DFT results

1. orthorhombic ZnBeSe2 in Pna21: r2SCAN+rVV10 E_f -0.87 eV atom⁻¹
2. cubic Pa3Np in Pm-3m: PBE E_f 0.10 eV atom⁻¹